CdZnFe₄O₈ [Pmmn, #59] by r²SCAN => net magnetic moment 0.0 μB per atom
CaRuN₂ [R3m, #160] by GGA-PBE => density of states within about 0.2 eV of the Fermi level 0.422 states/eV per atom, mean Fermi velocity 2.858 10⁵ m/s
ZnSiCl₆ [P3̄, #147] by PET-MAD-S 1.6 (machine-learned potential) => highest zone-centre vibration of the computed cell 565.2 cm⁻¹, energy relative to the R-3 order -42.60 meV/atom
EuHg₂Cd₂ [P4₂/mnm, #136] by PBE+U => formation energy -0.3 eV per atom
WMoSe₄, atomically thin sheet, -0.8% biaxial strain in its plane by HSE06@PBE => ionization potential 5.3 eV
ZnSnBr₆, atomically thin sheet, +4% biaxial strain in its plane by RPBE+D3 => energy relative to the unstrained cell 13.77 meV/atom, mean in-plane stress, positive in tension 1.097 N/m
Cs₄CdNi₃F₁₂ [R3̄m, #166] by HSE03 => largest spin moment on one atom 1.782 μB
ZnTlGaO4 [R3m] by r²SCAN => formation energy -1.5 eV per atom